1. reaction MoCp(CO)2(NO)(g) → Mo(s) + 3/2 C2H2(g) + HCN(g) + 3 CO(g) + 1/2 H2(g): optB88-vdW//rev-vdW-DF2 (remark: this method missed its lab check, putting depositions too far uphill) electronic reaction energy ΔE_r 6.22 eV, ΔG_rxn (200 °C, each gas at 1 bar) 2.08 eV, ΔG_rxn (300 °C, each gas at 1 bar) 1.32 eV, ΔG_rxn (400 °C, each gas at 1 bar) 0.56 eV
2. reaction Rh(C2H4)2(acac)(g) + 8 H2O(g) → Rh(s) + 2 C2H4(g) + 5 CO2(g) + 23/2 H2(g), acac: acetylacetonate: rev-vdW-DF2 (remark: this method missed its lab check, putting depositions too far uphill) electronic reaction energy ΔE_r 4.54 eV, ΔG_rxn (200 °C, each gas at 1 bar) -2.99 eV, ΔG_rxn (300 °C, each gas at 1 bar) -4.10 eV, ΔG_rxn (400 °C, each gas at 1 bar) -5.24 eV